## amorphous indium gallium zinc oxide with an atomic ratio of In:Ga:Zn = 1:2:1, In atom (neighbours O at 2.10, 2.11, 2.12, 2.16 and 2.21 Å; nearest metal Zn at 2.92 Å; 2.45 Å from the defect) at an O vacancy (charge +1; the missing O was bonded to 1 In, 2 Ga and 1 Zn; nearest metals Ga at 1.8 Å, Zn at 2.3 Å, Ga at 2.4 Å, In at 2.5 Å and Ga at 3.6 Å)
HSE06 on r2SCAN geometries results
remark: not checked against measurements; a learned potential made the glass; this method's Ga and In couplings were 30 to 70% too small in two measured radicals; the isotropic part lacks core polarization; this form is never the stable one in HSE06
A_iso(¹¹⁵In): 90.0 MHz
¹¹⁵In A-tensor principal value (smallest by absolute value): 83.0 MHz
intermediate-magnitude principal value of the ¹¹⁵In hyperfine tensor: 84.0 MHz
¹¹⁵In A-tensor principal value (largest by absolute value): 104 MHz

## single gas-phase pair of neutral Kr and Xe atoms, state: lowest found, energy reference: free atoms
scalar-relativistic PBE0 results
remark: the same calculation in r2SCAN missed its lab check on noble gases' repulsion below 80 eV
interaction energy at a separation of 1.3 Å: 91.36 eV
interaction energy at a separation of 1.4 Å: 66.11 eV
interaction energy at a separation of 1.5 Å: 48.46 eV
interaction energy at a separation of 1.6 Å: 36.24 eV
interaction energy at a separation of 1.8 Å: 20.86 eV
interaction energy at a separation of 2 Å: 11.96 eV

## hydrogen-decorated indium vacancy close to the a-Al2O3/bixbyite-In2O3(001) interface, at a depth of 3.7 Å from interface 1 in bixbyite In2O3
HISS results
remark: one site in one model; not checked against measurements
E_bind(H) (isolated-atom reference, exothermic positive, EF = E_CBM of bixbyite In2O3): 4.52 eV

## CH4 adsorbed on bare bixbyite Y2O3(111), coverage 0.52 per nm², intact
rev-vdW-DF2//r2SCAN+rVV10 results
Ead (negative values indicate attraction to the surface): -0.27 eV

## polar orthorhombic (Pca21) ZrO2 with Ti on 6.25% of the cation sites, (001) film at +3% biaxial strain, one quasi-random Zr30Ti2O64 cell, single domain, axis 1 the long one and 3 along the polarization as counted from fluorite
LDA results
remark: not checked against measurements
substrate-clamped piezoelectric constant d33,f in the out-of-plane direction: -7.91 pm/V

## aqueous species Fe(C6H5O3)(H2O)4²⁺, octahedral, sextet, ligand bound by 1 carbonyl O and 1 phenolic O; ligand, in any protonation state: maltolate
ωB97M-V/SMD//B3LYP-D4 with no outer waters results
highest occupied MO energy: -8.947 eV
lowest virtual orbital energy εL (possibly a diffuse state): -1.979 eV
ΔE_solv (continuum model): -809.0 kJ/mol
dipole moment in the center-of-mass frame: 13.62 D

## polar orthorhombic (Pca21) HfO2 with Ce on 6.25% of the cation sites, (111) film at -1% biaxial strain, one quasi-random Hf30Ce2O64 cell
r2SCAN+rVV10 results
mass density: 10.392 g cm⁻³
effective IR-active phonon frequency: 310 1/cm

## SiH2 on the Si/Ti-terminated C54 TiSi2(131) surface (a < b < c setting)
RPBE//rev-vdW-DF2 results
remark: the same calculation in rev-vdW-DF2 missed its lab check
E_form using SiH4 gas and H2 gas as references: -0.84 eV

## dissociative electron ionisation of an isolated TeO2Br2 molecule giving neutral TeO2Br, Br⁺ and 2 outgoing electrons
B2GP-PLYP-D3(BJ)//ωB97X-D3(BJ) results
remark: not checked against measurements
thermochemical threshold at 0 K: 13.42 eV

## O_i in a-In-Ga-Zn-O (In:Ga:Zn = 1:4:1), at a site where it rests at charge 0 as a peroxide ion, with O bonded to Zn at 1.96 Å, Ga at 2.08 Å, and O bonded to Ga at 1.88 Å, Zn at 2.08 Å
DD-PBE0 results
remark: a learned potential made the glass; not checked against measurements, and a related check on crystals missed; a single hole may be bound too weakly; one site in one model
effective electron–electron correlation energy U: -0.62 eV

## gaseous CF3C≡CF⁻, doublet, anion of: tetrafluoropropyne
ωB97X-D3(BJ) results
vibrational zero-point energy: 0.643 eV
lowest harmonic wavenumber ν̃_min: 48 1/cm
highest vibrational frequency in the harmonic approximation: 1771 1/cm

## gaseous MoOCl3
ωB97M-V//PBE0-D3(BJ) results
spin multiplicity 2S+1 of the electronic ground state: 2

## reaction Mo((CH3)3CN)2(N(CH3)2)2(NH3)* → Mo((CH3)3CN)2(HN(CH3)2)(N(CH3)2)(NH2)* on Mo/N-terminated β-Mo2N(001)
harmonic transition-state theory on rev-vdW-DF2 results
remark: this method missed its lab check on barriers; the program warned about an electronic state; only an estimate, as no saddle converged; further bonds break past the saddle
log10(kf/s⁻¹) at 200 °C: 2.1
log10(kf/s⁻¹) at 300 °C: 4.0
log10(kf/s⁻¹) at 400 °C: 5.3
base-10 logarithm of the reverse reaction rate constant in s⁻¹ at 300 °C: 3.7

## a-Si3N4 surface bearing 4.3 NH2 groups and 4.3 NH groups per nm², H2O adsorbed on a full inhibitor layer of acetic acid (bound by AcOH + NH2* → C2H3O2* + NH3; 4.3 per nm²), 1.16 nm² supercell
transition-state theory on ωB97M-V//r2SCAN+rVV10 results
remark: r2SCAN+rVV10 missed its lab check on layers' densities and losses; one patch of a glass that a learned potential made; the slab has a lower form
Arrhenius parameter Ea of molecular desorption at 250 °C: 0.49 eV
lg(k_des/s⁻¹), molecular desorption, T = 150 °C: 10.0
lg(k_des/s⁻¹), molecular desorption, T = 250 °C: 11.1
lg(k_des/s⁻¹), molecular desorption, T = 350 °C: 11.9
lg(k_des/s⁻¹), molecular desorption, T = 450 °C: 12.4

## Ir(111), with a quarter layer of O in fcc hollows (2×2), etch step HCl(g) → Cl (on 1 Ir) + H (on 1 O) (HCl splitting its H-Cl bond, starting over Ir and O), 1.02 nm² surface cell
rev-vdW-DF2//r2SCAN+rVV10 results
remark: not checked against measurements
adsorption energy of the unreacted molecule (negative = exothermic): -0.50 eV
energy of reaction, separated reactants to product: -1.04 eV

## orthorhombic rhodium monosilicide (RhSi) [Pnma]
r2SCAN+rVV10 results
ΔV/V relative to rev-vdW-DF2, relaxed cells: -2.0 %

## hydrogen interstitial defect in a-Ga-Zn-O, Ga/Zn = 5/1, simulation cell of 174 atoms, sample ID 1
r2SCAN + transition-state theory results
remark: a learned potential made the glass; the activation energy is too high, to judge by measurements
Arrhenius Ea of defect diffusivity D, charge +1, 100–400 °C: 1.32 eV
lg(D0 / cm² s⁻¹), charge state +1, Arrhenius fit over 100–400 °C: -1.7

## single gas-phase pair of neutral Zn and Os atoms, Φ = V/VC, with VC the bare-nucleus Coulomb repulsion, lowest electronic state found
scalar-relativistic r2SCAN results
remark: not checked against measurements
screening function φ(0.35 Å): 0.0848
screening function φ(0.4 Å): 0.0656
screening function φ(0.45 Å): 0.0518
screening function φ(0.5 Å): 0.0414
screening function φ(0.6 Å): 0.0262
screening function φ(0.7 Å): 0.0166

## Cu/Cu(100), single adatom at a close-packed step with alternating Cu and Ti edge atoms
transition-state theory on r2SCAN+rVV10 with PBEsol's prefactor results
remark: this method missed its lab check on barriers; the added element's arrangement is assumed
terrace diffusion hop rate per path at 25 °C: 35 s⁻¹
terrace diffusion hop rate per path at 100 °C: 5700 s⁻¹
terrace diffusion hop rate per path at 250 °C: 1.9e+06 s⁻¹
terrace diffusion hop rate per path at 400 °C: 4.8e+07 s⁻¹

## gas-phase reaction GeH3Cl → GeH3 + Cl
ωB97M-V//PBE0-D3(BJ) results
bond-breaking enthalpy at 298 K: 400.2 kJ/mol
ΔrG (298 K, 1 bar): 361 kJ/mol
ΔrG (500 K, 1 bar): 334 kJ/mol
ΔrG (700 K, 1 bar): 308 kJ/mol

## loss of one H atom from adsorbed CH2CCHC to the Co(0001) surface, leaving CHCCHC* and H*
harmonic transition-state theory on optB88-vdW//rev-vdW-DF2 results
remark: the same calculation in rev-vdW-DF2 missed its lab check on barriers
log10(kf/s⁻¹) at 200 °C: 8.5
log10(kf/s⁻¹) at 300 °C: 9.3
log10(kf/s⁻¹) at 400 °C: 9.9
log10 kb (s⁻¹ per site, unit coverages) at 300 °C: 5.6

## the product complex of the gas-phase protolysis Al(N(CH3)2)3 + HCOOH → Al(N(CH3)2)2(HCOO) + HN(CH3)2, singlet
PW6B95-D3(BJ)//ωB97X-D3(BJ) results
remark: not checked against measurements
enthalpy at 298 K with respect to the infinitely separated reactants: -206.6 kJ/mol

## alpha-cristobalite SiO2 (101) surface carrying 4.9 × 10¹⁴ single silanols/cm², band of the Hf-O stretch of O bonded to C and Hf (2 modes per cell) at the reacting site after the step O-H* + Hf(OMe)4 → O-Hf(OMe)3* + MeOH, cell area 1.6 nm²
GGA-PBEsol results
remark: not checked against measurements; the product may have lower forms; less sure, as it couples to atoms that were held
out-of-plane IR intensity per cell: 29 km/mol

## wurtzite AlN [P63mc], vacancy of N, net spin 0 μB at charge +3 and 1 μB at charge +2
r²SCAN results
remark: this method missed its lab check
(+2/+3) triple donor level above the valence band: 0.19 eV
(+2/+3) triple donor level below the conduction band: 4.72 eV

## clean Si0.75Ge0.25(001) 2x1, reaction AsH3(g) → AsH2* + H* (dissociative adsorption) at the two atoms of one dimer (bare Si and bare Si), 2.41 nm² surface cell
rev-vdW-DF2//r2SCAN+rVV10 results
remark: r2SCAN+rVV10 missed its lab check on barriers; one random arrangement of the alloy
ΔE‡ (from the adsorbed state): 0.59 eV
ΔE‡ measured from the infinitely separated reactants: -0.24 eV
reverse barrier: 1.98 eV

## gas-phase dissociative electron attachment e⁻ + MoCl3(OMe) → MoCl2(OMe) + Cl⁻
PBE0-D3(BJ)//ωB97X-D3(BJ) results
remark: not checked against measurements
thermochemical threshold at 0 K: -0.13 eV

## gaseous SnMe3(OMe), name: methoxotrimethyltin
PBE0-D3(BJ)//ωB97X-D3(BJ) results
remark: not checked against measurements; the ion is at best metastable
EA_adiab: -0.31 eV
anion VDE: 1.28 eV

## S substituting for Sc at the coincidence interface of Al3Sc(111) with Ta-terminated WC-type TaN(0001), one impurity atom per 0.87 nm², near-coincidence match of 1:4 surface cells, in-plane rotation 0°, misfit accommodated by straining TaN -1.6% and -1.6%
GGA-PBEsol results
remark: the same calculation in r2SCAN missed its lab check; an idealized interface, with no sites tried inside the TaN; the conductor would break within itself first
effect of solute on work of separation, per solute atom, Rice-Wang (positive = cohesion-enhancing, negative = embrittling), TaN-side fracture surface carrying the solute: -2.08 eV

## amorphous MoO3 with 4.1 OH/nm² (model of the native oxide on Mo), reaction butanal → butanal* (bound by its C and its O), lateral cell area 1.46 nm², under 10 Pa of gas
transition-state theory on ωB97M-V//r2SCAN+rVV10 results
remark: r2SCAN+rVV10 missed its lab check on sticking probabilities; a lower path may exist; one patch of a glass that a learned potential made; the product can fall back, so it assumes a further step that takes 1 s; with estimated vibrations
log10 of the site-normalised net rate (s⁻¹) at 150 °C, parallel reactions not considered: -8.1
log10 of the site-normalised net rate (s⁻¹) at 250 °C, parallel reactions not considered: -9.3
log10 of the site-normalised net rate (s⁻¹) at 350 °C, parallel reactions not considered: -10.2
log10 of the site-normalised net rate (s⁻¹) at 450 °C, parallel reactions not considered: -10.8

## a-Al2O3 (7.2 OH/nm²), reaction O-H* + Mo(NtBu)2(NMe2)2 → O-Mo(NtBu)(NHtBu)(NMe2)2* (Mo(NtBu)2(NMe2)2 = bis(tert-butylimido)bis(dimethylamido)molybdenum), 2.22 nm² supercell
ωB97M-V//r2SCAN+rVV10 results
remark: not checked against measurements; one patch of a glass that a learned potential made; the product is barely a minimum; the slab has a lower form
energy of the adsorbed products relative to the separated reactants: -1.77 eV

## gas-phase reaction HfCp2Cl2 + Si(OH)2(OSiH3)2 → Hf(OSi(OH)(OSiH3)2)CpCl2 + CpH, second reactant: a molecular model of a geminal silanol; surface modeled: silica
PBE0-D3(BJ)//ωB97X-D3(BJ) results
remark: not checked against measurements
enthalpy barrier at 298 K with respect to the free reactants on the singlet potential energy surface: 30.8 kJ/mol

## amorphous form of InGaZnO4, Ga atom (bonded to 4 O; 3.60 Å from the defect) at an O vacancy (charge +2; the missing O was bonded to 2 In and 1 Zn; nearest metals In at 2.0 Å, In at 2.1 Å, Zn at 2.8 Å, Zn at 3.5 Å and Ga at 3.6 Å)
r²SCAN results
remark: not checked against measurements; a learned potential made the glass; includes a lasting rearrangement of the glass; without the cell's charged background, about 0.2 eV higher per unit of positive charge; with the core hole its sign may differ
initial-state chemical shift of the Ga 1s binding energy from its mean in the defect-free film: 0.10 eV
ΔEB(Ga 1s, initial state) with respect to the same site in the defect-free cell: 0.18 eV